Computed values

Task: estimate the RPBE result for Mn on Co's site in Co [Fm-3m] (remark: this method missed its lab check).
Answer: diagonal component of the isotropic elastic dipole tensor, P<sub>11</sub> = P<sub>22</sub> = P<sub>33</sub> (positive for lattice expansion) 3.0 eV

Task: estimate the r²SCAN + Boltzmann transport with a constant relaxation time result for YPt<sub>2</sub>Sn [P6<sub>3</sub>/mmc] (r2SCAN structure) (remark: this method missed its lab check on Hall coefficients for a constant mean free path; so anisotropic that a polycrystal's value can lie far from the mean).
Answer: initial slope dρ_H/dB of the ordinary Hall resistivity for B ∥ a at 295 K (negative if electron-like) 1.80 ×10⁻¹⁰ m³/C, weak-field ordinary Hall constant at 295 K for a c-axis field (positive if hole-like) 5.83 ×10⁻¹⁰ m³/C and directional mean of the ordinary Hall coefficient for ω<sub>cτ</sub> ≪ 1 at 295 K (R<sub>H</sub> < 0 for electrons) 3.14 ×10⁻¹⁰ m³/C

Task: estimate the PBEsol result for HfPdGa [P-62c] (r2SCAN structure).
Answer: ⟨v<sub>F</sub>⟩ 2.54 ×10⁵ m/s

Q: What does ωB97M-V//ωB97X-D3(BJ) give for the gas-phase dissociation SiH2(OiPr)⁺ → SiH(OiPr)⁺ + H (remark: not checked against measurements)?
A: The 0 K dissociation energy is 3.70 eV.